First-principles data

compound  symmetry  theory  result
cubic Cs₂LiYB₆H₂₄  Fm-3  hybrid DFT (HSE06)  calculated smallest valence-to-conduction band separation at the same k-point 6.29 eV; calculated band gap including spin-orbit coupling 6.27 eV
orthorhombic Fe₂OF₃  Imma  hybrid DFT (HSE06)  calculated smallest valence-to-conduction band separation at the same k-point 2.74 eV
hexagonal ScYH₂Cl₄  P-6m2  hybrid DFT (HSE06)  calculated smallest valence-to-conduction band separation at the same k-point 4.23 eV; calculated band gap including spin-orbit coupling 4.23 eV
monoclinic Fe₅O₃F₇  C2  r2SCAN+U  calculated smallest valence-to-conduction band separation at the same k-point 1.26 eV
triclinic KV₄P₇O₂₄  P-1  hybrid DFT (HSE06)  calculated smallest valence-to-conduction band separation at the same k-point 3.30 eV
orthorhombic In₃O₃N  Ima2  hybrid DFT (HSE06)  calculated smallest valence-to-conduction band separation at the same k-point 0.59 eV; calculated band gap including spin-orbit coupling 0.60 eV; calculated lowest direct bandgap including spin-orbit interaction 0.60 eV
orthorhombic N₂H₈S₂O₅  Pnma  hybrid DFT (HSE06)  calculated smallest valence-to-conduction band separation at the same k-point 4.99 eV; calculated band gap including spin-orbit coupling 4.99 eV
CeEuO2Br2  P4mm  hybrid DFT (HSE06)  calculated smallest valence-to-conduction band separation at the same k-point 0.38 eV